{"compound": "beta-gallium(III) oxide", "space_group": "C2/m", "system": "Al–Be defect pair (Al_Ga–Be_Ga)", "method": "HSE", "binding energy Eb for (Al_Ga–Be_Ga)• formed from Al_Ga× + Be_Ga• (energy cost of separating the pair) [eV]": 0.01, "binding energy Eb for (Al_Ga–Be_Ga)× formed from Al_Ga× + Be_Ga× (energy cost of separating the pair) [eV]": -0.01, "binding energy Eb for (Al_Ga–Be_Ga)′ formed from Al_Ga× + Be_Ga′ (energy cost of separating the pair) [eV]": -0.02}
{"compound": "baddeleyite-type hafnia", "system": "Mg–Zr defect pair (Mg_Hf–Zr_Hf)", "method": "HSE", "binding energy Eb for (Mg_Hf–Zr_Hf)× formed from Mg_Hf× + Zr_Hf× (energy cost of separating the pair) [eV]": 0.03, "binding energy Eb for (Mg_Hf–Zr_Hf)′′ formed from Mg_Hf′′ + Zr_Hf× (energy cost of separating the pair) [eV]": 0.06}
{"compound": "HfSiO4", "space_group": "I41/amd", "system": "vacancy of O next to interstitial H", "method": "PBE0", "remark": "the atom fills the vacancy", "binding energy Eb for (V_O–H_i)• formed from V_O× + H_i• (energy cost of separating the pair) [eV]": 2.08}
{"compound": "Cu2O (copper(I) oxide)", "space_group": "Pn-3m", "system": "Cl–vacancy defect pair (Cl_O–V_Cu)", "method": "HSE", "binding energy Eb for (Cl_O–V_Cu)× formed from Cl_O• + V_Cu′ (energy cost of separating the pair) [eV]": 1.99, "binding energy Eb for (Cl_O–V_Cu)′ formed from Cl_O× + V_Cu′ (energy cost of separating the pair) [eV]": 1.47}
{"compound": "alpha-quartz SiO2", "space_group": "P3221", "system": "C on Si's site next to a vacancy of O", "method": "PBE0", "remark": "C_Si–v_O(+2) may not be converged", "binding energy Eb for (C_Si–V_O)•• formed from C_Si× + V_O•• (energy cost of separating the pair) [eV]": 3.25}
{"compound": "4H-silicon carbide", "system": "B–Ga defect pair (B_C–Ga_Si)", "method": "HSE", "binding energy Eb for Fermi energy at the valence band edge (energy cost of separating the pair) [eV]": 1.14, "binding energy Eb for Fermi energy at mid-gap (energy cost of separating the pair) [eV]": -0.54, "binding energy Eb for Fermi energy at the conduction band edge (energy cost of separating the pair) [eV]": -0.84, "binding energy Eb for neutral defects (energy cost of separating the pair) [eV]": 1.23}
{"compound": "wurtzite ZnO", "space_group": "P63mc", "system": "F on O's site next to S on O's site", "method": "r²SCAN", "binding energy Eb for (F_O–S_O)• formed from F_O• + S_O× (energy cost of separating the pair) [eV]": 0.04}
{"compound": "monoclinic zirconium dioxide", "space_group": "P21/c", "system": "N–F defect pair (N_O–F_i)", "method": "PBE0", "remark": "N_O–F_i can rearrange into a lower defect; F_i can rearrange into a lower defect", "binding energy Eb for (N_O–F_i)′′ formed from N_O′ + F_i′ (energy cost of separating the pair) [eV]": -0.10}
{"compound": "zinc-blende GaAs", "space_group": "F-43m", "system": "Mg on Ga's site next to Se on As's site", "method": "r²SCAN", "binding energy Eb for (Mg_Ga–Se_As)× formed from Mg_Ga′ + Se_As• (energy cost of separating the pair) [eV]": 0.66}
{"compound": "zinc-blende ZnS", "space_group": "F-43m", "system": "Cl on S's site next to interstitial H", "method": "HSE", "binding energy Eb for Fermi energy at mid-gap (energy cost of separating the pair) [eV]": -0.08, "binding energy Eb for Fermi energy at the conduction band edge (energy cost of separating the pair) [eV]": 0.96, "binding energy Eb for neutral defects (energy cost of separating the pair) [eV]": 2.65}
{"compound": "wurtzite aluminum nitride", "system": "Ge–Hf defect pair (Ge_Al–Hf_Al)", "method": "r²SCAN", "binding energy Eb for (Ge_Al–Hf_Al)•• formed from Ge_Al• + Hf_Al• (energy cost of separating the pair) [eV]": -0.56, "binding energy Eb for (Ge_Al–Hf_Al)× formed from Ge_Al′ + Hf_Al• (energy cost of separating the pair) [eV]": 1.12, "binding energy Eb for (Ge_Al–Hf_Al)′ formed from Ge_Al′ + Hf_Al× (energy cost of separating the pair) [eV]": 1.32, "binding energy Eb for (Ge_Al–Hf_Al)′′ formed from Ge_Al′ + Hf_Al′ (energy cost of separating the pair) [eV]": 1.39}
{"compound": "alpha-calcium fluoride", "system": "O–F defect pair (O_F–F_i)", "method": "HSE", "remark": "the host may rearrange around O_F(+1)", "binding energy Eb for (O_F–F_i)× formed from O_F• + F_i′ (energy cost of separating the pair) [eV]": 1.88}